DFT results

At the derived from HSE06, and from the study of doping limits (r2SCAN, against HSE06's band edges) level, CdGeP$_{2}$ chalcopyrite shows a doping-limit window width of 1.73 eV. At the derived from HSE06, and from the study of doping limits (r2SCAN, against HSE06's band edges) level, Cu$_{2}$Se$_{4}$SnSr [I$\bar{4}$] shows a doping-limit window width of -0.99 eV. At the derived from HSE06, and from the study of doping limits (r2SCAN, against HSE06's band edges) level, stannite CuZn2GaSe4 [I-42m] shows a doping-limit window width of 1.01 eV. At the derived from HSE06, and from the study of doping limits (r2SCAN, against HSE06's band edges) level, ordered Mg$_{0.25}$Zn$_{0.75}$O [Cm] shows a doping-limit window width of 4.34 eV. At the derived from HSE06, and from the study of doping limits (r2SCAN, against HSE06's band edges) level, InAlO3 [P63/mmc] shows a doping-limit window width of 3.99 eV. At the derived from HSE06, and from the study of doping limits (r2SCAN, against HSE06's band edges) level, CdIn2GeN4 [I-42m] shows a doping-limit window width of 0.93 eV. At the derived from HSE06, and from the study of doping limits (r2SCAN, against HSE06's band edges) level, Ba2GeAs2 [P21/c] shows a doping-limit window width of 1.86 eV. At the derived from HSE06, and from the study of doping limits (r2SCAN, against HSE06's band edges) level, Al$_{2}$GeTe [I$\bar{4}$2d] shows a doping-limit window width of 1.14 eV. At the derived from HSE06, and from the study of doping limits (r2SCAN+rVV10, against HSE06's band edges) level, Zn2TeS [I-42d] shows a doping-limit window width of 2.67 eV. According to derived from HSE06, and from the study of doping limits (r2SCAN, against HSE06's band edges), ordered Ga$_{0.75}$Al$_{0.25}$N [Pm] has a doping-limit window width of 4.30 eV. At the derived from HSE06, and from the study of doping limits (r2SCAN+rVV10, against HSE06's band edges) level, Hg2CdO2(SeO4) [P-1] shows a doping-limit window width of 1.97 eV. According to derived from HSE06, and from the study of doping limits (r2SCAN+rVV10, against HSE06's band edges), Cd$_{2}$Te$_{3}$Zn [Cc] has a doping-limit window width of 2.18 eV.